3C-SiC, vanadium dopant on a carbon site, defect charge +1, 2S = 2, off-center V (vacancy-interstitial-like geometry), n_def = 1×10²⁰ cm⁻³, phonon-carrier scattering not included / HSE06 (partly with r²SCAN force constants) + T-matrix and Boltzmann transport (remark: the same calculation in r2SCAN missed its lab check on dopants that give free carriers; the defect's scattering is probably a little low; leaves out scattering by the defect's spin or reorientation) / ⟨τ_ph-def⁻¹⟩ at 2 THz (IFC perturbation only) 1.3 ns⁻¹ / ⟨τ_ph-def⁻¹⟩ at 3 THz (IFC perturbation only) 21 ns⁻¹ / ⟨τ_ph-def⁻¹⟩ at 4 THz (IFC perturbation only) 260 ns⁻¹ / ⟨τ_ph-def⁻¹⟩ at 6 THz (IFC perturbation only) 170 ns⁻¹ / ⟨τ_ph-def⁻¹⟩ at 8 THz (IFC perturbation only) 200 ns⁻¹ / ⟨τ_ph-def⁻¹⟩ at 12 THz (IFC perturbation only) 160 ns⁻¹